Calculated properties

amorphous SiO2 with a surface OH density of 4.1 nm⁻², reaction O-H* + O-PO(OMe)2* → (O)2PO(OMe)* + MeOH (later ligand exchange; following O-H* + PO(OMe)3 → O-PO(OMe)2* + MeOH; the grafted P is bonded to one O of the surface), computational cell spanning 1.45 nm^2
functional: HSE06-D3(BJ)//r2SCAN+rVV10
remark: one patch of a glass that a learned potential made
energy of the slab's lowest unoccupied state relative to the vacuum level after reaction and removal of any gas-phase product: -1.44 eV

m-HfO2, Si-on-Hf substitution complexed with a Si-on-Hf substitution, charge +1, spin 1/2, about C1 symmetry, nucleus: O with 3 Hf at 2.06 to 2.18 Å, 2.56 Å from the atom with the most spin
functional: PBEsol on HSE06 geometries
¹⁷O A_iso: -5.35 MHz
A_dip(¹⁷O) (A∥ = A_iso + 2A_dip): -3.29 MHz
eQV_zz/h at the ¹⁷O nucleus: -1.11 MHz
site spin magnetisation (Voronoi-cell integration): 0.020 electrons